DFT results

Calculations on TaSn2SSe5 (Cm) with r²SCAN+D3(BJ) yield a volume per atom of 25 A^3/atom. Calculations on the point defect Ir_Ni in hexagonal perovskite barium nickelate (1 out of 6) with DFT (PBEsol) yield a net spin magnetic moment per cell of 0.998 μB and a maximum local spin moment of 0.615 μB. Calculations on D4 silver antimony telluride (110) (9.0 Å thin film) with hybrid DFT (HSE06) yield a computed bandgap energy of 0.0 eV. When bulk AgSbTe2 (Fm-3m) is measured, the band gap is 0.01 eV (very narrow gap, indirect). With PBEsol+DMFT, we obtain for Fe₂Rh₈PtAuGa₄ (I4/mmm) a largest screened d-shell local moment in the paramagnetic phase of 2.769 μB and a largest instantaneous d-shell magnetic moment of 2.948 μB.